First-principles data

Formula & Case & Theory & Remark & Relaxation energy in charge state +4, from the equilibrium geometry of charge state +3 [eV] & Huang–Rhys factor for lattice relaxation after the charge-state change +3 → +4, evaluated in charge state +4 & Effective harmonic phonon energy of the q = +4 potential energy curve in the +4/+3 configuration coordinate diagram [meV] & Relaxation energy in charge state +3, from the equilibrium geometry of charge state +4 [eV] & Huang–Rhys factor for lattice relaxation after the charge-state change +4 → +3, evaluated in charge state +3 & Effective harmonic phonon energy of the q = +3 potential energy curve in the +4/+3 configuration coordinate diagram [meV] \\
\hline
beta-trisilicon tetranitride & C$_{\mathrm{i}}$, M$_{tot}$ = 0 μ_B at q = +4, M$_{tot}$ = 1 μ_B at q = +3 & r²SCAN & a lower electronic state was found; an unsure charge correction; one charge would lose its carrier to a band; such values missed their lab check & 1.27 & 16 & 74 & 1.18 & 15 & 71 \\